First-principles data

We ran RPBE on rescaled rev-vdW-DF2 geometries on Ru substituting for one Mo atom at a depth of 4.6 Å in Si-terminated hexagonal MoSi2(10-11) (remark: the same calculation in rev-vdW-DF2 missed its lab check on pure metals) and found that its energy to replace one molybdenum atom with ruthenium using the elemental solids as reservoirs is 0.15 eV.

When Si_Ti in γ-TiAl(110) (Al termination, site depth 1.3 Å) (Miller indices in the 4-atom cell setting) is calculated with r2SCAN+rVV10 on rescaled rev-vdW-DF2 geometries (remark: the same calculation in rev-vdW-DF2 missed its lab check on pure metals; the slab may have a lower magnetic state), the energy to replace one titanium atom with silicon using the elemental solids as reservoirs is -0.09 eV and the segregation energy relative to the equivalent site 4.2 Å below the surface (negative if this site is favored) is -0.19 eV.

We ran RPBE on r2SCAN geometries on Ag on Ta's site in amorphous Ta36Si14N50 (mean over sites) (remark: not checked against measurements; a learned potential made the glass; only 1 site gave a value) and found that its site-substitution energy against elemental bulk Ag and Ta is 2.49 eV.

When I in place of one N atom in the top plane of the TiN(100) surface (optimized geometry has I off its nominal site) is calculated with rev-vdW-DF2 (remark: this method missed its lab check on pure metals; run without spin, though it may be magnetic), the substitution energy (I taken from gaseous HI minus ½ H2, N returned to gaseous NH3 minus 3/2 H2) is -0.55 eV.

When a substitutional Cu impurity at a lattice site 4.6 Å beneath the (100) surface of Mo is calculated with RPBE on rescaled rev-vdW-DF2 geometries (remark: the same calculation in rev-vdW-DF2 missed its lab check on pure metals), the energy to replace one molybdenum atom with copper using the elemental solids as reservoirs is 1.27 eV.

When Ag in place of one Nb atom 0.7 Å below the Si-terminated NbSi2(10-12) surface is calculated with rev-vdW-DF2 (remark: this method missed its lab check on pure metals; a host atom moved far off its site), the energy to replace one niobium atom with silver using the elemental solids as reservoirs is 1.83 eV and the segregation energy relative to the equivalent site 4.1 Å below the surface (negative if this site is favored) is -1.68 eV.

We ran RPBE on rescaled rev-vdW-DF2 geometries on Ru in place of one Ni atom in the top plane of the ferromagnetic Ni(100) surface (remark: the same calculation in rev-vdW-DF2 missed its lab check on pure metals) and found that its incorporation energy of Ru in place of Ni with respect to crystalline Ru and ferromagnetic crystalline Ni is 0.66 eV and its segregation energy relative to the equivalent site 5.2 Å below the surface (negative if this site is favored) is 0.22 eV.

When one Mg-for-Al substitution 5.3 Å deep in Al3Ta(110) with Al termination is calculated with r2SCAN+rVV10 on rescaled rev-vdW-DF2 geometries (remark: the same calculation in rev-vdW-DF2 missed its lab check on pure metals), the energy to replace one aluminum atom with magnesium using the elemental solids as reservoirs is 1.08 eV.

When one Cl-for-Si substitution 5.3 Å deep in ZrSi2(021) with Si termination (axes c < a < b) is calculated with BEEF-vdW on rescaled rev-vdW-DF2 geometries (remark: the same calculation in rev-vdW-DF2 missed its lab check on pure metals), the substitution energy ΔE_sub (Cl source: HCl gas minus 0.5 H2, Si sink: solid Si) is 1.93 eV.

When the P_Co defect 3.8 Å beneath the Co/Si-terminated (110) surface of CoSi2 is calculated with RPBE on rescaled rev-vdW-DF2 geometries (remark: the same calculation in rev-vdW-DF2 missed its lab check on pure metals), the substitutional formation energy E_f (μ_P from gaseous PH3 minus 3/2 H2, μ_Co from ferromagnetic solid Co) is 1.73 eV.

We ran RPBE on rescaled rev-vdW-DF2 geometries on one Ta-for-Si substitution 5.1 Å deep in PtSi(011) with Si termination (axis convention b < a < c) (remark: the same calculation in rev-vdW-DF2 missed its lab check on pure metals) and found that its energy to replace one silicon atom with tantalum using the elemental solids as reservoirs is 1.79 eV.

When Cl in place of one Si atom in the top plane of the Si/Ti-terminated C54-TiSi2(131) surface (shortest axis a, longest axis c, chlorine relaxes out of the lattice site) is calculated with r2SCAN+rVV10 on rescaled rev-vdW-DF2 geometries (remark: the same calculation in rev-vdW-DF2 missed its lab check on pure metals), the substitution energy ΔE_sub (Cl source: HCl gas minus 0.5 H2, Si sink: solid Si) is -1.77 eV and the segregation energy relative to the equivalent site 4.6 Å below the surface (negative if this site is favored) is -3.50 eV.

When Hf-doped Ru(0001) (one substitutional Hf in the topmost layer) is calculated with rev-vdW-DF2 (remark: this method missed its lab check on pure metals), the energy to replace one ruthenium atom with hafnium using the elemental solids as reservoirs is -1.63 eV and the segregation energy relative to the equivalent site 4.2 Å below the surface (negative if this site is favored) is -1.08 eV.

We ran rev-vdW-DF2 on In substituting for one Si atom at a depth of 4.4 Å in Si-terminated tetragonal WSi2(112) (remark: this method missed its lab check on pure metals) and found that its substitutional impurity formation energy (μ_In set by gaseous InH3 minus 3/2 H2, μ_Si by bulk solid Si) is 0.24 eV.

We ran rev-vdW-DF2 on stepped Ir(211) with one Ir atom at a depth of 4.6 Å replaced by Mn (remark: this method missed its lab check on pure metals) and found that its ΔE_subst with atomic Mn(g) as source and Ir(s) as sink is -4.44 eV.

We ran PBEsol on r2SCAN geometries on Rh on Ta's site in amorphous Ru37Ta37N26 (mean over sites) (remark: not checked against measurements; a learned potential made the glass; only 2 sites gave a value) and found that its site-substitution energy against elemental bulk Rh and Ta is 1.71 eV.

When a substitutional Ga impurity at a lattice site 4.1 Å beneath the (111) surface of Cu is calculated with BEEF-vdW on rescaled rev-vdW-DF2 geometries (remark: the same calculation in rev-vdW-DF2 missed its lab check on pure metals), the substitutional impurity formation energy (μ_Ga set by gaseous GaH3 minus 3/2 H2, μ_Cu by bulk solid Cu) is -1.70 eV.

We ran RPBE on rescaled rev-vdW-DF2 geometries on C in place of one N atom 2.4 Å below the N-terminated ε-TaN(10-11) surface (remark: the same calculation in rev-vdW-DF2 missed its lab check on pure metals) and found that its substitution energy (C taken from gaseous CH4 minus 2 H2, N returned to gaseous NH3 minus 3/2 H2) is 1.55 eV.

When C substituting for one Mo atom at a depth of 0.6 Å in Si-terminated Mo3Si(110) (optimized geometry has C off its nominal site) is calculated with BEEF-vdW on rescaled rev-vdW-DF2 geometries (remark: the same calculation in rev-vdW-DF2 missed its lab check on pure metals), the ΔE_f(C_Mo) vs. CH4(g) − 2 H2(g) and solid Mo is 4.08 eV and the segregation energy relative to the equivalent site 4.1 Å below the surface (negative if this site is favored) is -0.19 eV.

When a substitutional Si impurity at a lattice site 5.2 Å beneath the (110) surface of Rh is calculated with BEEF-vdW on rescaled rev-vdW-DF2 geometries (remark: the same calculation in rev-vdW-DF2 missed its lab check on pure metals), the energy to replace one rhodium atom with silicon using the elemental solids as reservoirs is -1.36 eV.

We ran rev-vdW-DF2 on I substituting for one Ru atom at a depth of 1.3 Å in Al-terminated RuAl(100) (remark: this method missed its lab check on pure metals; metastable, as the impurity lies over 1 eV lower away from the site) and found that its substitution energy ΔE_sub (I source: HI gas minus 0.5 H2, Ru sink: solid Ru) is 4.50 eV and its segregation energy relative to the equivalent site 4.3 Å below the surface (negative if this site is favored) is 0.83 eV.

We ran rev-vdW-DF2 on substitutional C at a top-layer Si site of Ni/Si-terminated NiSi(010) (axis convention b < a < c) (remark: this method missed its lab check on pure metals) and found that its ΔE_f(C_Si) vs. CH4(g) − 2 H2(g) and solid Si is 3.44 eV and its segregation energy relative to the equivalent site 5.0 Å below the surface (negative if this site is favored) is -0.66 eV.

We ran BEEF-vdW on rescaled rev-vdW-DF2 geometries on substitutional Al at a top-layer Si site of Co/Si-terminated CoSi(100) (remark: the same calculation in rev-vdW-DF2 missed its lab check on pure metals; the clean slab may be magnetic) and found that its energy to replace one silicon atom with aluminum using the elemental solids as reservoirs is 0.18 eV.

When Au-for-Cu substitution in amorphous Cu50Ta50 (sample mean, one value per site) is calculated with PBEsol on r2SCAN geometries (remark: not checked against measurements; a learned potential made the glass; only 2 sites gave a value), the site-substitution energy against elemental bulk Au and Cu is -0.07 eV.